* Y2O2Te (I4/mmm): DFT-r2SCAN clamped-ion dielectric permittivity ε(∞) 6.30, lowest optical phonon frequency at Γ 66 cm⁻¹, highest Γ-point phonon frequency including LO–TO splitting 565 cm⁻¹
* NbTaBaO6 (P-1): r2SCANh clamped-ion dielectric permittivity ε(∞) 3.66, lowest optical phonon frequency at Γ 42 cm⁻¹, highest Γ-point phonon frequency including LO–TO splitting 799 cm⁻¹